Within r2SCAN meta-GGA, MnAl3 (space group I4/mmm) is found to have a reflectance (450 nm) of 63 %, a reflectance (550 nm) of 61 %, a reflectance (633 nm) of 59 % and a reflectance (650 nm) of 59 %. Within r2SCAN meta-GGA, Cu4Sc2Si4Zr (space group Immm) is found to have a reflectance (450 nm) of 50 %, a reflectance (550 nm) of 53 %, a reflectance (633 nm) of 48 % and a reflectance (650 nm) of 47 %. Within r2SCAN meta-GGA, P3S4SeY8 (space group R-3m) is found to have a reflectance (450 nm) of 17 %, a reflectance (550 nm) of 5 %, a reflectance (633 nm) of 47 % and a reflectance (650 nm) of 56 %. HfRh8Sb2 (space group Immm) was studied in r2SCAN meta-GGA, where its reflectance (450 nm) equals 61 %, its reflectance (550 nm) equals 61 %, its reflectance (633 nm) equals 60 % and its reflectance (650 nm) equals 60 %. Within r2SCAN+rVV10, Au2Bi3 (space group P2_1/m) is found to have a reflectance (450 nm) of 66 %, a reflectance (550 nm) of 68 %, a reflectance (633 nm) of 71 % and a reflectance (650 nm) of 72 %. Within r2SCAN meta-GGA, Au5BaIn2 (space group Immm) is found to have a reflectance (450 nm) of 66 %, a reflectance (550 nm) of 67 %, a reflectance (633 nm) of 65 % and a reflectance (650 nm) of 65 %. Within r2SCAN meta-GGA, Pt4Sn3Sr2Zr (space group P-4m2) is found to have a reflectance (450 nm) of 44 %, a reflectance (550 nm) of 50 %, a reflectance (633 nm) of 45 % and a reflectance (650 nm) of 46 %. HfAgSi (space group P-6m2) was studied in r2SCAN meta-GGA, where its reflectance (450 nm) equals 49 %, its reflectance (550 nm) equals 50 %, its reflectance (633 nm) equals 53 % and its reflectance (650 nm) equals 53 %. Ni2Rh2Zn3 (space group C2/m) was studied in r2SCAN meta-GGA, where its reflectance (450 nm) equals 54 %, its reflectance (550 nm) equals 60 %, its reflectance (633 nm) equals 62 % and its reflectance (650 nm) equals 63 %. Within r2SCAN meta-GGA, La2Zn4Al3Si (space group P-4m2) is found to have a reflectance (450 nm) of 59 %, a reflectance (550 nm) of 60 %, a reflectance (633 nm) of 60 % and a reflectance (650 nm) of 59 %. Within r2SCAN meta-GGA, Ca2MgPd4Sn3 (space group P-4m2) is found to have a reflectance (450 nm) of 45 %, a reflectance (550 nm) of 63 %, a reflectance (633 nm) of 70 % and a reflectance (650 nm) of 70 %. InPd2Tm (space group Fm-3m) was studied in r2SCAN meta-GGA, where its reflectance (450 nm) equals 23 %, its reflectance (550 nm) equals 56 %, its reflectance (633 nm) equals 74 % and its reflectance (650 nm) equals 76 %. BiPd6 (space group R-3m) was studied in r2SCAN meta-GGA, where its reflectance (450 nm) equals 55 %, its reflectance (550 nm) equals 58 %, its reflectance (633 nm) equals 64 % and its reflectance (650 nm) equals 64 %. CuMg14Sn (space group P-6m2) was studied in r2SCAN meta-GGA, where its reflectance (450 nm) equals 86 %, its reflectance (550 nm) equals 87 %, its reflectance (633 nm) equals 87 % and its reflectance (650 nm) equals 87 %. Within r2SCAN meta-GGA, SrRh4Sb2 (space group P42/mnm) is found to have a reflectance (450 nm) of 53 %, a reflectance (550 nm) of 60 %, a reflectance (633 nm) of 64 % and a reflectance (650 nm) of 64 %. CoFeZr2 (space group P4/mmm) was studied in r2SCAN meta-GGA, where its reflectance (450 nm) equals 48 %, its reflectance (550 nm) equals 51 %, its reflectance (633 nm) equals 53 % and its reflectance (650 nm) equals 52 %.